Computed values

Formula & Space group & Theory & Mismatch between the occupied parts of the Ni d band and the copper d band [eV] \\
\hline
MgNi3B2 & P6222 & r²SCAN & 0.44 \\
NiPaP & #194 & r²SCAN & 0.23 \\
Ni$_3$B & #62 & r²SCAN & 0.93 \\
Ni$_2$B & #140 & r²SCAN & 0.75 \\
NiTe2 & R-3m & r²SCAN & 0.37 \\
Ni$_2$LaB$_2$ & #15 & r²SCAN & 0.43 \\
Ni$_4$MgLaB$_4$ & #5 & r²SCAN & 0.35 \\
LaNi & Cmcm & r²SCAN & 1.47 \\
hexagonal NiTe & - & r²SCAN & 0.75 \\